Simulation summary

- m-ZrO2, complex formed by an O-site vacancy and Al at the Zr position, lowest formation energy configuration for each q: r²SCAN (remark: not checked against measurements) (0/1+) donor level above the valence band 3.44 eV, pressure derivative of the (+1/0) level position above the valence-band maximum 8 meV/GPa, shift per unit pressure of the (+1/0) trap depth measured from the conduction band edge, EC − ET -7 meV/GPa
- Mo5Si3 (100) (I4/mcm), outer planes as cut: Si2/Mo2/Mo2/Si2 at depths of 0.0/0.6/1.0/1.6 Å, axes: 9.7 × 9.7 × 4.9 Å: RPBE//rev-vdW-DF2 (remark: not checked against measurements) work function 4.40 eV
- reactant complex of the gas-phase reaction Al(CH3CH(CH3)O)(CH3)2 + SiH3OSiOSiH3 → Al(Si(CH3)(OSiH3)2)(CH3CH(CH3)O)(CH3), singlet; second reactant: a molecular model of a twofold Si, which is a silylene; surface modeled: silica: PW6B95-D3(BJ)//ωB97X-D3(BJ) (remark: not checked against measurements) H − H(separated reactants) at 298 K -89.8 kJ/mol
- solid Hf(C16H20)(BH4)2 (C16H20 has SMILES CC(C)(c1ccc[cH-]1)C(C)(C)c1ccc[cH-]1), molecular crystal, sp. gr. P-1, Z(primitive) = 2, assumed isotypic with the Zr analogue: rev-vdW-DF2 average hafnium–carbon bond length 2.481 Å, average hafnium–boron bond length 2.550 Å, closest intermolecular B···H contact 2.75 Å, closest intermolecular C···H contact 2.74 Å, shortest nonbonded C...C distance between molecules 3.34 Å
- YPd2Si2 (I4/mmm): r2SCAN + Boltzmann transport (remark: this method missed its lab check) ρa(673 K), phonon-limited 49.8 μΩ-cm, ρc(673 K), phonon-limited 21.4 μΩ-cm, direction-averaged phonon-limited resistivity at 673 K 34.5 μΩ-cm
- c-Si, complex formed by a substitutional N impurity and a substitutional C impurity, charge 0, spin 1/2, about C3v symmetry, nucleus: Si with 4 Si at 2.35 to 2.36 Å, 6.14 Å from the atom with the most spin, mean of 3 alike: HSE06 (remark: sensitive to the k-mesh; the isotropic part lacks core polarization) smallest-magnitude principal value of the ²⁹Si hyperfine tensor -3.06 MHz, ²⁹Si hyperfine parameter A2 (principal values ordered by magnitude) -3.08 MHz, largest-magnitude principal value of the ²⁹Si hyperfine tensor -6.23 MHz
- Lu3Cu4Ge4 (Immm), r2SCAN structure, axes a < b < c: HSE06 + Boltzmann transport with a constant mean free path (remark: the same calculation in r2SCAN missed its lab check; a component's sign depends on the scattering that is assumed; so anisotropic that a polycrystal's value can lie far from the mean) ordinary low-field Hall coefficient RH for B ∥ a at 295 K (negative for electrons) 5.32 ×10⁻¹⁰ m³/C, initial slope dρ_H/dB of the ordinary Hall resistivity for B ∥ b at 295 K (negative if electron-like) 7.24 ×10⁻¹⁰ m³/C, normal Hall coefficient at 295 K in a weak magnetic field parallel to c (negative for n-type conduction) 11.1 ×10⁻¹⁰ m³/C, direction-averaged initial slope dρ_H/dB of the ordinary Hall resistivity at 295 K (negative if electron-like) 7.89 ×10⁻¹⁰ m³/C
- Sb_6 cluster on the clean distorted cubic TaN(100) surface, putative global minimum, unreacted with the surface: RPBE (remark: the same calculation in r2SCAN+rVV10 missed its lab check; a larger cell may hold a lower, longer shape; a cluster reacted with the surface in this method; a soft, vacancy-free slab, unlike the real crystal) energy cost of splitting off one atom as an isolated adatom 0.89 eV
- CsCl-type MgRh (Pm-3m), r2SCAN structure: r2SCAN + Boltzmann transport with a constant mean free path (remark: this method missed its lab check) Hall carrier concentration nH at 295 K (from the magnitude of the mean RH) 6.64 ×10²² cm⁻³, 295 K Hall mobility per nm of MFP 1.22 cm² V⁻¹ s⁻¹
- one Ca atom on free-standing monolayer h-BN with a divacancy: r2SCAN+rVV10 (remark: this method missed its lab check) −ΔE_ads at the most stable site, relative to the free atom 6.83 eV, relative energy of the permeation transition state (reference: isolated atom) -4.58 eV, energy at the most stable site relative to bulk Ca -4.60 eV, formation energy of the pass-through transition state, referenced to bulk Ca -2.34 eV, energy at the most stable site relative to an adatom on the pristine sheet -6.64 eV, energy at the top of the pass-through path measured from the adatom state on the pristine monolayer -4.39 eV
- monoclinic HfO2, complex formed by Si at the Hf position and F at the O position, charge -1, on the O site with 4 Hf at 2.14 to 2.25 Å, atom: F with 3 Hf at 2.17 to 2.27 Å, 3 O at 2.41 to 2.56 Å and 1 Si at 2.69 Å, part of the defect: HSE06 ΔSCF on r2SCAN geometries (remark: such values missed their lab check, which had only other elements) F 1s XPS chemical shift vs. F on the O site (q = +1) -0.96 eV
- Ru(0001) (clean surface), reaction Ru(EtCp)(NC4H4) → Ru(EtCp)* + NC4H4* (Ru(EtCp)(NC4H4) = (ethylcyclopentadienyl)(pyrrolyl)ruthenium) at a full inhibitor layer of acetylacetone (enol) (bound by Hacac → C5H7O2* + ½ H2; 2.5 per nm²), lateral cell area 1.57 nm², under 10 Pa of gas: transition-state theory on optB88-vdW//r2SCAN+rVV10 (remark: not checked against measurements; an unconfirmed saddle; the inhibitors move aside, over an unknown barrier; the product can fall back, so it assumes a further step that takes 1 s; the top may be a constrained point on the way into the layer; with estimated vibrations) log10 of net reaction events per site per second at 150 °C, disregarding competing reactions -23.2, log10 of net reaction events per site per second at 250 °C, disregarding competing reactions -21.3, log10 of net reaction events per site per second at 350 °C, disregarding competing reactions -20.0